{"compound": "CrSbP2O8", "space_group": "P21/m", "method": "HSE", "theoretical energy gap [eV]": 4.09}